Calculated properties

r²SCAN+rVV10 gives tetrakis(dimethylamido)hafnium adsorbed on a full inhibitor layer of 1-octanethiol (bound by OctSH → C8H17S* + ½ H2; 6.1 per nm²), less one molecule per cell, on clean Cu(111) (surface cell area 1.48 nm²) a shortest distance from the molecule's Hf to an inhibitor's H of 3.40 Å, a height of the precursor's Hf above the undisturbed layer's top heavy atom of 3.4 Å and a net Bader charge of the adsorbed molecule of 0.01 e.
r²SCAN+rVV10 gives HfCl4 adsorbed on a full inhibitor layer of hexanethiol (bound by HexSH → C6H13S* + ½ H2; 5.7 per nm²) on clean Ru(0001) (surface cell area 1.57 nm²) a shortest distance from the molecule's Hf to an inhibitor's H of 2.81 Å, a height of the precursor's Hf above the undisturbed layer's top heavy atom of 3.6 Å and a net Bader charge of the adsorbed molecule of -0.04 e.
r²SCAN+rVV10 gives tetrakis(dimethylamido)hafnium adsorbed on a full inhibitor layer of butyltrihydroxysilane (bound by Si(nBu)(OH)3 + NH2* → SiC4H11O3* + NH3; 3.4 per nm²) on a-Si3N4 slab terminated by NH2 (4.3 nm⁻²) and NH (4.3 nm⁻²) (surface cell area 1.16 nm²) (remark: one patch of a glass that a learned potential made; the slab has a lower form) a shortest distance from the molecule's Hf to an inhibitor's H of 2.98 Å, a height of the precursor's Hf above the undisturbed layer's top heavy atom of 1.5 Å and a net Bader charge of the adsorbed molecule of 0.02 e.
r²SCAN+rVV10 predicts that tetrakis(dimethylamido)hafnium adsorbed on a full inhibitor layer of 3-hexyne (bound by hexyne → C6H9* + ½ H2; 3.4 per nm²) on clean Co(0001) (surface cell area 1.47 nm²) has a shortest distance from the molecule's Hf to an inhibitor's H of 3.43 Å, a height of the precursor's Hf above the undisturbed layer's top heavy atom of 3.2 Å and a net Bader charge of the adsorbed molecule of 0.01 e.
r²SCAN+rVV10 predicts that (cyclopentadienyl)tris(dimethylamido)hafnium adsorbed on a full inhibitor layer of 3-hexyne (bound by hexyne → C6H9* + ½ H2; 3.4 per nm²) on clean W(110) (surface cell area 1.48 nm²) has a shortest distance from the molecule's Hf to an inhibitor's H of 3.39 Å, a height of the precursor's Hf above the undisturbed layer's top heavy atom of 3.5 Å and a net Bader charge of the adsorbed molecule of 0.02 e.